{"compound": "monoclinic ZrO2", "space_group": "P21/c, No. 14", "system": "Os_Zr, charge +3, spin 1/2, about C1 symmetry, nucleus: O with 1 Os at 1.94 Å and 3 Zr at 2.25 to 2.41 Å, 1.94 Å from the atom with the most spin", "method": "r2SCAN on HSE06 geometries", "remark": "in a test radical the isotropic part was over 25% off the all-electron value", "isotropic hyperfine interaction with the oxygen-17 nucleus [MHz]": -6.49, "¹⁷O anisotropic HFCC A_aniso (A∥ = A_iso + 2A_aniso) [MHz]": -9.24}
{"compound": "HfO2", "space_group": "Pca21, No. 29", "system": "nearest-neighbor La_Hf–F_O pair, charge +1, spin 1/2, on the O site with 3 Hf at a mean 2.10 Å, about C1 symmetry, nucleus: O with 1 O at 2.07 Å and 4 Hf at 2.19 to 2.33 Å, 2.07 Å from the atom with the most spin", "method": "PBEsol on HSE06 geometries", "remark": "a lower, rearranged state exists; the electron may be partly the host's own", "isotropic hyperfine interaction with the oxygen-17 nucleus [MHz]": -47.4, "¹⁷O anisotropic HFCC A_aniso (A∥ = A_iso + 2A_aniso) [MHz]": -56.4, "¹⁷O quadrupolar coupling constant CQ [MHz]": -5.20, "net unpaired spin inside the atomic Voronoi polyhedron [electrons]": 0.354}